First-principles data

DFT-HSE06 predicts that Y2PTe (P63/mmc, No. 194) (remark: doubtful: it includes the strain energy of another functional's geometry) has a heat of formation of -1.82 eV/atom. r2SCAN+D3(BJ) predicts that Ca2Rh2SnSiN2 (P21/m, No. 11) has a heat of formation of -0.87 eV/atom. DFT-r2SCAN predicts that In3Ga2Te5 (I4/mmm, No. 139) has a heat of formation of -0.31 eV/atom. DFT-HSE06 gives CoPtCu (I4mm, No. 107) (remark: doubtful: it includes the strain energy of another functional's geometry) a heat of formation of -0.20 eV/atom. DFT-r2SCAN predicts that Ca3Ni7Si2 (R-3m, No. 166) has a heat of formation of -0.38 eV/atom. DFT-PBEsol gives Y4Si5Ge (C2/m) a heat of formation of -0.78 eV/atom. vdW-DF-cx gives In2HfO5 (Cmcm, No. 63) (remark: doubtful: it includes the strain energy of another functional's geometry) a heat of formation of -2.39 eV/atom. DFT-PBEsol gives Y5P4Sb (R-3m) a heat of formation of -1.58 eV/atom.